Computed values

DFT (r2SCAN) gives the fcc Rh(111) / 1 atomic plane of hcp Ti(0001) / fcc Rh(111) junction (listed from the bottom up, matched at 16:13:16 surface cells, strained by up to 1%, each crystal's close-packed rows turned from the last one's by 14° then 14°, the two leads twinned) (remark: this method missed its lab check; an idealized interface) an interfacial adhesion energy between the Ti and the upper Rh of 5.65 J/m².